GW (G0W0 from PBE) run on rhombohedral Mg2AsI (space group #160), +3% biaxial strain in the (0001) plane finished: calculated E_gap = 1.6 eV
r²SCAN run on tetragonal CrN (space group #139), +2.4% biaxial strain in the (001) plane, other dimensions held finished: calculated E_gap = 0.0 eV